Simulation summary

Within AM05, NaAgLiSb (P63mc) (+1% biaxial strain in the (0001) plane) is found to have a lowest optical phonon at the zone centre (negative if imaginary) of 30.89 cm⁻¹.
Within DFT-LDA, Mo2Pb3Sb (Fmm2, #42) is found to have a lowest optical phonon at the zone centre (negative if imaginary) of 12.34 cm⁻¹.
ScMnCo4 (F-43m) was studied in DFT (PBEsol), where its lowest optical phonon at the zone centre (negative if imaginary) equals 159.9 cm⁻¹.
ordered ZnS0.25Se0.75 (P3m1, #156) (ε_biax = -0.5% in the (0001) plane) was studied in r2SCAN meta-GGA, where its lowest optical phonon at the zone centre (negative if imaginary) equals 44.69 cm⁻¹, its mean electronic relative permittivity equals 6.067 and its long-wavelength refractive index (mean over directions) equals 2.463.
Within SevenNet-l3i5 (machine-learned potential), Ni2ScZr (Amm2, #38) is found to have a lowest optical phonon at the zone centre (negative if imaginary) of 116.4 cm⁻¹.
Within DFT-LDA, delafossite copper aluminum oxide (R-3m, #166) is found to have a lowest optical phonon at the zone centre (negative if imaginary) of 149.9 cm⁻¹.
Within PET-OMat-S (machine-learned potential), CuRh2Sc (P4/mmm, #123) is found to have a lowest optical phonon at the zone centre (negative if imaginary) of 116.8 cm⁻¹.
Within DFT (PBEsol), Al2GaN4Y (Pm, #6) is found to have a lowest optical phonon at the zone centre (negative if imaginary) of 118.3 cm⁻¹, a mean electronic relative permittivity of 5.832 and a long-wavelength refractive index (mean over directions) of 2.415.
TaNiGa (F-43m) was studied in PET-OMat-S (machine-learned potential), where its lowest optical phonon at the zone centre (negative if imaginary) equals 197.1 cm⁻¹.
tricopper silicide (Pm-3m, #221) (fixed Cu3Ge cell) was studied in PET-MAD-S 1.6 (machine-learned potential), where its lowest optical phonon at the zone centre (negative if imaginary) equals 131.1 cm⁻¹.
Within DFT (PBEsol), HfTe (Pnma) is found to have a lowest optical phonon at the zone centre (negative if imaginary) of 72.83 cm⁻¹.
Within HSE06 hybrid DFT, B33 NiTi (-1.5% equibiaxial strain in (001), other strain components zero) is found to have a lowest optical phonon at the zone centre (negative if imaginary) of 168.9 cm⁻¹.